First-principles data

compound & space group & case & functional & remark & result \\
\hline
scandium vanadium boride ScV$_{2}$B$_{6}$ & P6/mmm & - & HSE06 & - & elastic constant C33 472.1 GPa; elastic constant C44 259.4 GPa; Poisson's ratio (Hill average) 0.130; longitudinal speed of sound in a polycrystal 11.46 km/s; transverse speed of sound in a polycrystal 7.471 km/s; elastic Debye temperature 1206 K \\
Ag$_{2}$Bi$_{2}$O$_{2}$SSe & P4mm & - & SevenNet-l3i5+D3(BJ) (machine-learned potential) & - & volume 18.1 Å³ per atom \\
In$_{3}$GaP$_{3}$Sb & Cm & +1.5% axial strain in the [010] direction & r2SCAN & - & longest distance from P to its first shell of neighbours 2.642 Å; mean transverse strain -0.421 % \\
cadmium tin bromide CdSnBr$_{6}$ & R$\bar{3}$ & - & PET-OMAD-S (machine-learned potential) & - & bulk modulus 23 GPa \\
intermetallic Ti$_{2}$Cu$_{3}$Ni & Cmmm & - & r2SCAN & without LO-TO splitting & highest zone-center phonon frequency 263 cm⁻¹ \\
Ga$_{2}$ClBr$_{5}$ & Pm & - & r²SCAN+D3(BJ) & - & volume 32.5 Å³ per atom \\
intermetallic Pd$_{3}$InSn$_{2}$ & P$\bar{6}$m2 & at 3 GPa & SOGGA11 & - & density of states within about 0.2 eV of the Fermi level 0.467 states/eV per atom \\
thallium gold selenide TlAuSe & Cmcm & - & PBEsol & - & volume 27.8 Å³ per atom \\
CGeSi$_{3}$ & C2/m & at 4 GPa & PBEsol & - & volume 15.7 Å³ per atom \\
Bi$_{4}$Se$_{3}$Te$_{3}$ & R3m & +0.8% axial strain in the [11$\bar{2}$0] direction & rev-vdW-DF2 & - & volume 31.8 Å³ per atom \\
intermetallic NbFe$_{4}$Rh & F$\bar{4}$3m & ferromagnetic alignment & WC & - & volume 12.3 Å³ per atom \\
Ge$_{2}$H$_{2}$Cl$_{4}$ & P2$_{1}$/c & - & HSE06+D3 & - & density 2.326 g/cm³; mean distance to the nearest neighbour 1.831 Å; lattice constant a 7.344 Å; lattice constant b 6.878 Å; lattice constant c 8.461 Å; β of the conventional cell 105.1 ° \\
silver tin bismuth telluride AgSnBi$_{2}$Te$_{4}$ & P2/m & - & r2SCAN & - & lattice constant a 7.690 Å; lattice constant b 4.465 Å; lattice constant c 7.705 Å; density 7.677 g/cm³; mean distance to the nearest neighbour 3.106 Å; β of the conventional cell 109.2 ° \\
copper nickel oxide CuNiO$_{2}$ & I4$_{1}$22 & +3% (100) biaxial strain & PBEsol+DMFT & - & largest lasting moment of a d shell in the paramagnet 1.807 μB; largest instantaneous moment of a d shell 1.860 μB \\
Hf$_{2}$V$_{6}$SiGe$_{3}$ & C2 & - & r2SCAN & doubtful: two programs disagree under PBEsol & extinction coefficient at 589 nm 3.283 \\
gamma-TiAl & P4/mmm & - & PBEsol & - & lowest optical phonon at the zone centre (negative if imaginary) 271.6 cm⁻¹ \\